First-principles data

Ti(0001)/MoSe₂(0001); r2SCAN+rVV10 (remark: this method failed a lab check: work of separation); work of separation 1.77 J/m²
Al(100) contact to KZnF₃(100); r2SCAN+rVV10 with HSE06 band edges (remark: this method failed a lab check: a barrier's change between two metals on one substrate); electron barrier 1.94 eV; hole barrier 4.44 eV
Im-3m Mo(111) on F-43m ZnS(111)B, fit 3; r2SCAN+rVV10; shortest distance across 2.54 Å; interface dipole -1.49 eV
SrF₂(111) on a K₂PdCl₄(100) substrate; r2SCAN+rVV10 with HSE06 band edges; valence offset (film less substrate) -3.33 eV; conduction offset (film less substrate) 2.69 eV
Ge/AlAs0.75P0.25 on GaAs(110); HSE06 + spin-orbit coupling (remark: this method failed a lab check: barrier for electrons); electron barrier from the first layer into the second -0.0710 eV
Fm-3m KCl(100) on Pm-3m TlCl(100), fit 2; r2SCAN+rVV10 with HSE06 band edges; valence offset (film less substrate) -2.13 eV; conduction offset (film less substrate) 2.20 eV
Sb(0001)/tetragonal ZrO₂(101); r2SCAN+rVV10; shortest distance across 2.89 Å; interface dipole -0.112 eV
CaF₂(110)/Cu₃VSe₄(110); r2SCAN+rVV10; work of separation 0.614 J/m²; shortest distance across 1.94 Å; interface dipole -0.846 eV